First-principles data

## diamond cubic silicon, S–S complex (SSi–SSi), +1 charge state, S = 1/2, near-D3d symmetry
DD-PBE0 on HSE06 geometries results
remark: probably depends on the cell's size; sensitive to the k-mesh
N↑ − N↓ summed over all S atoms: 0.04 electrons
N↑ − N↓ summed over all Si atoms: 0.96 electrons